Computed values

Calculations on Cr(III)-doped Rb2NaScCl6 pressurized to 1 GPa with embedded-cluster CASCI(3,5) on r2SCAN orbitals yield a ²E level of 1.729 eV, a ⁴T2 absorption of 1.427 eV and an emission energy of 1.108 eV.
Calculations on Cr(III)-doped Rb2NaAlF6 pressurized to 4 GPa with our DFT code and PySCF (periodic CASCI) yield a ²E level of 1.947 eV, a ⁴T2 absorption of 1.951 eV, a Stokes shift of ⁴T2 of 0.369 eV and an emission energy of 1.582 eV.
With VASP and PySCF (embedded CASSCF), we obtain for Mo(III)-doped Cs2KInCl6 pressurized to 3 GPa a ²E level of 1.725 eV, a ⁴T2 absorption of 2.748 eV, a Stokes shift of ⁴T2 of 0.483 eV and an emission energy of 1.725 eV.
Calculations on Mn⁴⁺-doped Rb2GeF6 at 7 GPa with our DFT code and PySCF (periodic CASCI) yield a ²E level of 1.797 eV, a Stokes shift of ⁴T2 of 0.405 eV and an emission energy of 1.797 eV.
Calculations on Cs2NaInF6 doped with trivalent chromium with VASP and PySCF (embedded CASSCF) yield a ²E level of 2.444 eV, a ⁴T2 absorption of 1.712 eV and an emission energy of 1.362 eV.
With embedded-cluster CASCI(3,5) on r2SCAN orbitals, we obtain for Mo(III)-doped Cs2LiInCl6 pressurized to 3 GPa a ²E level of 1.239 eV, a Stokes shift of ⁴T2 of 0.552 eV and an emission energy of 1.239 eV.
Calculations on Cr(III)-doped Cs2KScF6 pressurized to 8 GPa with VASP and PySCF (embedded CASSCF) yield a ²E level of 2.443 eV, a Stokes shift of ⁴T2 of 0.297 eV and an emission energy of 1.613 eV.